Al(CH3)2Br adsorbed on Al-terminated Al3Ta(110); detailed balance with unit sticking on RPBE//rev-vdW-DF2 (remark: the same calculation in rev-vdW-DF2 missed its lab check on binding energies); log10 of the thermal desorption rate constant k_des in s⁻¹ at 200 °C 11.9; log10 of the thermal desorption rate constant k_des in s⁻¹ at 300 °C 12.9; log10 of the thermal desorption rate constant k_des in s⁻¹ at 400 °C 13.6
gas-phase dissociation Mo(MeCp)(NO)⁺ → Mo(MeCp) + NO⁺; ωB97M-V//ωB97X-D3(BJ) (remark: not checked against measurements; spin-contaminated); fragmentation energy at 0 K 6.31 eV
CCHCHCCHC adsorbed on O-precovered Ru(0001) with 9.8 O atoms per nm², surface cell area 1.02 nm²; rev-vdW-DF2 (remark: this method missed its lab check on clean surfaces); formation energy w.r.t. CH4(g) + H2(g) 7.61 eV; shift in adsorption energy vs. the clean surface (positive if weaker) 2.36 eV
tricarbonyl(2,3-dimethylbutadiene)ruthenium adsorbed on Co(0001), with a full layer of H in fcc hollows, coverage 1.19 per nm², intact; vdW-DF2 (remark: not checked against measurements); adsorption energy (negative if bound) -0.58 eV
near-interface O vacancy with 2 N substituted for 2 O beside it, for amorphous Al2O3 on amorphous In3GaZn2O8, at a depth of 0.4 Å in amorphous Al2O3 from interface 1; HISS (remark: one site in one model; shallow levels aren't counted; a broken-symmetry spin state); most stable defect charge state with the Fermi energy at the amorphous In3GaZn2O8 valence-band edge 2 e; stable charge q with the Fermi energy at the amorphous In3GaZn2O8 conduction-band edge 0.00 e
reaction Mo(CH2CHCH2)Cp(CO)2* → Mo(CH2CHCH2)Cp(CO)* + CO* on Mo(110) precovered with 1.7 CH2CHCH2 per nm², surface cell area 1.75 nm²; RPBE//rev-vdW-DF2; transition-state level on the energy profile, with the gas-phase reactant as zero -1.54 eV; ΔΔE_TS (covered − clean, each vs. gas phase) 0.39 eV
the reaction HI* → H* + I* on Si-terminated NiSi2(111); harmonic transition-state theory on RPBE//rev-vdW-DF2; log10(kf/s⁻¹) at 200 °C 10.5; log10(kf/s⁻¹) at 300 °C 10.8; log10(kf/s⁻¹) at 400 °C 11.1; log10 kb (s⁻¹ per site, unit coverages) at 300 °C 0.3; base-10 logarithm of the reactive sticking coefficient at 300 °C -4.6
amorphous In2O3, O atom (neighbours In at 2.08 Å (which has 6 O), In at 2.15 Å (5 O), In at 2.16 Å (5 O), In at 2.26 Å (6 O)), undefected host, quenched structure no. 1, broadening width 1 eV, energies corrected to reproduce the experimental peak in ZnO; r2SCAN with a full core hole (remark: such values missed their lab check; a learned potential made the glass); rising-edge energy at 0.25 Mb in the O K-edge absorption spectrum 531.80 eV; center of gravity of the O K-edge absorption from 528 to 548 eV 538.38 eV; O K-edge XANES peak energy (peak 1 of 2) 533.6 eV; energy position of oxygen K-edge XANES peak 2 of 2 538.2 eV